Simulation summary

BaCuAs in P6_3/mmc, neutral vacant copper site, 24 atoms per supercell, pure elements as reference | DFT (r2SCAN) | defect formation enthalpy ΔHf 0.40 eV
Ba3ScTa2O9 in P-3m1, neutral O interstitial, 30-atom cell, from the pure elements | DFT (r2SCAN) | defect formation enthalpy ΔHf -1.32 eV
SnGe2Si4 in Imm2, neutral vacant silicon site (site 7 of 8), 28 atoms per supercell, pure elements as reference | optB88-vdW (remark: doubtful: it includes the strain energy of another functional's geometry) | defect formation enthalpy ΔHf 1.74 eV
Sc2HfSiO7 in Cm, neutral vacant oxygen site (site 5 of 5), 44 atoms per supercell, pure elements as reference | hybrid DFT (HSE06) | defect formation enthalpy ΔHf 6.55 eV
Cu8In3Sn in P3m1, neutral vacant copper site (site 3 of 4), 36 atoms per supercell, pure elements as reference | r2SCAN+D3(BJ)-ATM | defect formation enthalpy ΔHf 0.75 eV
TiNi9Sb2 in P4/mmm, neutral vacant nickel site (site 4 of 4), 48 atoms per supercell, pure elements as reference | DFT (PBEsol) | defect formation enthalpy ΔHf 1.39 eV
PdPtCo2Ge2 in P4mm, neutral cobalt-on-platinum antisite defect, 24 atoms per supercell, pure elements as reference | DFT (r2SCAN) | defect formation enthalpy ΔHf 0.83 eV
NbWCrMn in F-43m, neutral vacant manganese site, 32 atoms per supercell, pure elements as reference | MACE-MPA-0 (machine-learned potential) | defect formation enthalpy ΔHf 2.70 eV
ordered In0.8Ga0.2As0.8Sb0.2 in Imm2, neutral gallium-on-indium antisite defect (site 1 of 4), 30 atoms per supercell, pure elements as reference | DFT (PBEsol) | defect formation enthalpy ΔHf -0.16 eV
MgCd2S2Se in Cm, neutral interstitial magnesium, 36 atoms per supercell, pure elements as reference | DFT (PBEsol) | defect formation enthalpy ΔHf 1.08 eV
Pm2O3 in P-3m1, neutral interstitial promethium, supercell of 30 atoms, under oxygen-rich conditions | DFT (PBEsol) | defect formation enthalpy ΔHf 13.65 eV
Ca4Ag3Ge in R-3m, neutral Ag-on-Ge antisite, 32-atom cell, from the pure elements | DFT (r2SCAN) | defect formation enthalpy ΔHf 1.09 eV